CO2 in Pnma by mTASK → hole eff. mass (directional harmonic avg.) 4.086 m₀
Mo3WS7Te in Pm by r²SCAN+rVV10 → hole eff. mass (directional harmonic avg.) 0.871 m₀
CdCu2GeS3Se in Cm by PBEsol+D3(BJ) (remark: doubtful: the gap is so narrow that the bands may be inverted) → hole eff. mass (directional harmonic avg.) 0.242 m₀
In3Se2S in P3m1 by r²SCAN+D3(BJ) → hole eff. mass (directional harmonic avg.) 0.260 m₀
C14H8N2 in P21, under an applied pressure of 1.5 GPa by PBEsol+D3(BJ) (remark: doubtful: this method may have relaxed the cell to another structure than the given one) → hole eff. mass (directional harmonic avg.) 2.204 m₀
Al3In2P4Sb in Imm2 by MS2 → hole eff. mass (directional harmonic avg.) 0.374 m₀
C2H6Hg in P21/c, under an applied pressure of 0.5 GPa by rVV10 (remark: doubtful) → hole eff. mass (directional harmonic avg.) 2.068 m₀
BiCs3As6Se12 in P-3 by DFT-r2SCAN → hole eff. mass (directional harmonic avg.) 1.698 m₀
Al8C2S7O in Cm, (010)-plane biaxial strain: -0.75% by DFT-r2SCAN → hole eff. mass (directional harmonic avg.) 1.213 m₀, energy difference ΔE with respect to the unstrained lattice 0.834 meV atom⁻¹, mean in-plane stress σ∥ (positive = tensile) -0.899 GPa
TiLa3O4Cl5 in Pnma, (100)-plane biaxial strain: -1% by r²SCAN+D3(BJ) → hole eff. mass (directional harmonic avg.) 0.911 m₀, energy difference ΔE with respect to the unstrained lattice 1.632 meV atom⁻¹, mean in-plane stress σ∥ (positive = tensile) -1.387 GPa
chalcopyrite CdSiAs2 by vdW-DF2 → hole eff. mass (directional harmonic avg.) 0.084 m₀
AlGa3P4 in Cm by DFT (LDA) → hole eff. mass (directional harmonic avg.) 0.285 m₀
GaBN2 in P-4m2, +1% strain applied along the [110] axis by DFT-PBEsol (remark: doubtful: the result may have an error that comes from the set-up or the analysis) → hole eff. mass (directional harmonic avg.) 0.570 m₀
CeLi2N2 in P-3m1 by DFT-PBEsol → hole eff. mass (directional harmonic avg.) 0.973 m₀
KSrAs in P4/nmm, on the lattice of KSrSb by TASK → hole eff. mass (directional harmonic avg.) 1.681 m₀, median energy of optical transitions 5.053 eV
Sb2Se2S in R3m by rev-vdW-DF2 (remark: doubtful: the gap is so narrow that the bands may be inverted) → hole eff. mass (directional harmonic avg.) 0.845 m₀
Mg6Te5Se in C2/m, -1.2% strain applied along the [010] axis by DFT-PBEsol → hole eff. mass (directional harmonic avg.) 0.321 m₀, energy difference ΔE with respect to the unstrained lattice 0.962 meV atom⁻¹, uniaxial stress σ (positive in tension) -1.024 GPa
B2 MgO, under an applied pressure of 8 GPa by TPSS → hole eff. mass (directional harmonic avg.) 1.111 m₀
ScGaIn4Sb6 in Pmm2 by vdW-DF (remark: doubtful: the gap is so narrow that the bands may be inverted) → hole eff. mass (directional harmonic avg.) 0.189 m₀
LaKI4 in P4/mmm by LAK → hole eff. mass (directional harmonic avg.) 0.734 m₀
C8H7BrO2 in P-1, under biaxial strain of +2% in the (001) plane, other dimensions fixed by rVV10 (remark: doubtful) → hole eff. mass (directional harmonic avg.) 3.300 m₀
AgYS2 in C2/m by TASK → hole eff. mass (directional harmonic avg.) 0.544 m₀
Ag3Na2RbP2 in R-3m by DFT-PBEsol → hole eff. mass (directional harmonic avg.) 0.220 m₀, Voigt–Reuss–Hill shear modulus 16.95 GPa, polycrystalline Young's modulus (Hill) 43.74 GPa, C11 55.18 GPa, C12 25.82 GPa
B2AsP in P-4m2 by mBJ → hole eff. mass (directional harmonic avg.) 0.308 m₀
Zn5MgS4Se2 in P3m1, under an applied pressure of 2 GPa by BLYP → hole eff. mass (directional harmonic avg.) 0.426 m₀
WIn6O12 in R-3, +2.4% strain applied along the [0001] axis by DFT-PBEsol → hole eff. mass (directional harmonic avg.) 7.642 m₀, energy difference ΔE with respect to the unstrained lattice 3.837 meV atom⁻¹, uniaxial stress σ (positive in tension) 4.244 GPa
In2Si2O7 in C2/m by AK13 (remark: doubtful) → hole eff. mass (directional harmonic avg.) 3.095 m₀
SnKAs in P63mc, under biaxial strain of +2% in the (10-10) plane, other dimensions fixed by SCAN → hole eff. mass (directional harmonic avg.) 0.355 m₀, energy difference ΔE with respect to the unstrained lattice 5.055 meV atom⁻¹, mean in-plane stress σ∥ (positive = tensile) 1.245 GPa
In2Sc2P3F3 in C2, -1.5% strain applied along the [010] axis by DFT-r2SCAN → hole eff. mass (directional harmonic avg.) 1.389 m₀, energy difference ΔE with respect to the unstrained lattice 0.602 meV atom⁻¹, uniaxial stress σ (positive in tension) -0.592 GPa
hexagonal HgO, +2% strain applied along the [11-20] axis by r²SCAN+D3(BJ) (remark: doubtful) → hole eff. mass (directional harmonic avg.) 1.531 m₀
Pb3Mg2Se5 in R-3m by DFT-PBEsol (remark: doubtful: the gap is so narrow that the bands may be inverted) → hole eff. mass (directional harmonic avg.) 0.161 m₀
TiPbBa2O6 in Fm-3m, (001)-plane biaxial strain: +1% by DFT-PBEsol (remark: doubtful) → hole eff. mass (directional harmonic avg.) 1.189 m₀